Calculated properties

Sc6SbSe5 in C2/m, S substituting for Se (site 1 of 3), 1 in 20
functional: r2SCAN
N(E) within ~0.4 eV of EF: 0.534 states/eV per atom

WAl4 intermetallic in P1, Cu replacing Al (site 5 of 7), 1 in 24
functional: HSE06
N(E) within ~0.4 eV of EF: 0.225 states/eV per atom

La2TiZnBiAsO2 in I212121
functional: PBEsol
N(E) within ~0.4 eV of EF: 0.567 states/eV per atom
mixing energy relative to La2TiZnAs2O2 and La2TiZnBi2O2 in the P-4m2 structure: 19.55 meV per atom

Mg2YPd5 in I4/mmm, In substituting for Mg, 1 in 8
functional: r2SCAN
N(E) within ~0.4 eV of EF: 0.320 states/eV per atom